{"compound": "Hf-N scission by HF at an oxidized Hf nitride surface (aqueous, cluster model Hf(OH)3-NHHf(OH)3)", "system": "3 further explicit waters, etchant at 1 mol/L, a path on which the metal first binds the new group", "method": "ωB97M-V/SMD//B3LYP-D4", "remark": "this method missed its lab check; no saddle was found, so a constrained structure stands in for it; includes the metal's uptake of water; the metal may hold too few waters; forms with a further bridge, which can be much lower, were left out", "G_rel(TS2) at 25 °C (Hf–N bond rupture, isolated reactants = 0) [kJ/mol]": -144.9}
{"compound": "reaction of Si(NHSiH3)F2-NHSiH3 (SiN cluster model) with liquid water to break the Si-N bond", "system": "3 further explicit waters, in pure water, associative path", "method": "r2SCAN-D4/SMD//B3LYP-D4", "remark": "this method missed its lab check; in ωB97M-V/SMD it lies below a neighboring minimum, so is no barrier from that side", "ΔG(separated reactants → TS2) at 25 °C (H transfer) [kJ/mol]": 19.2, "TS3 free energy referenced to the free reactants (H transfer, 25 °C) [kJ/mol]": 15.7}